crystal, symmetry, functional, lowest zone-center optical phonon frequency (negative if imaginary) [cm^-1]
monoclinic Ga4AlAsSb4, "Cm, #8", PET-MAD-S 1.6 (machine-learned potential), 56.17